Computed values

| compound | space group | case | method | DOS near E_F (about ±0.2 eV) [states/eV per atom] |
|---|---|---|---|---|
| ReRh2 | Cmcm | under 7.5 GPa pressure | vdW-DF-cx | 0.623 |